Crystal & System & Method & Remark & Quadrupole coupling C_Q of ⁷¹Ga [MHz] & Field-gradient asymmetry η \\
\hline
a-InGaZnO$_{4}$ & Ga atom (bonded to 4 O at 1.85 to 1.89 Å), defect-free quenched configuration #7 & r2SCAN & such values missed their lab check; a learned potential made the glass; the sign means little, as η is near 1 & -9.8 & 0.97 \\